First-principles data

La2ZnRhSe6 (P1) was studied in r²SCAN+rVV10, where its density equals 6.36 g/cm³, its energy above competing phases equals 68 meV/atom and its cohesive energy equals 4.65 eV/atom.
Ca$_5$Pd$_3$N$_5$ (P4/mmm) was studied in DFT-r2SCAN, where its net moment equals 0.00 μB/atom.